DFT results

Crystal	Functional	Result
Li–O pair defect (host: Ga₂₁In₁₅N₃₆, thickness: 30 nm)	VASP (PBE+U)	e⁻ capture barrier 0.187 eV; common logarithm of the Shockley–Read–Hall recombination lifetime -7.20 s
Ba in 6 nm of Ga24In12N36	HSE06 configuration-coordinate curves, with band edges from PBE+U shifted to HSE06	e⁻ capture barrier 0.109 eV
Ba impurity in a 10 nm Ga₂₀In₁₆N₃₆ layer	HSE06 configuration-coordinate curves, with band edges from PBE+U shifted to HSE06	e⁻ capture barrier 0.0226 eV
Ca impurity in a 10 nm Ga₁₈In₁₈N₃₆ layer	HSE06 configuration-coordinate curves	e⁻ capture barrier 0.212 eV